{"compound": "TiC", "space_group": "Fm-3m, No. 225", "system": "at the lattice parameters of HfC", "method": "DFT (PBEsol)", "avg. NN distance rNN [angstrom]": 2.309, "average nearest-neighbor distance at the 6-coordinate Ti site [angstrom]": 2.309}
{"compound": "Bi2AlSbTe6", "system": "sheet", "method": "DFT (PBE)", "remark": "doubtful", "ionisation energy [eV]": 4.82}
{"compound": "Pb2TiSnO6", "space_group": "P4/mmm", "method": "HSEsol", "calculated E_gap [eV]": 3.03}
{"compound": "Mo2SSe2Te", "space_group": "P2_1/m, No. 11", "method": "r2SCAN+D3(BJ)", "shortest center-to-vertex distance in the Te coordination polyhedron [angstrom]": 2.711, "largest Te–ligand distance in the first coordination shell [angstrom]": 2.718}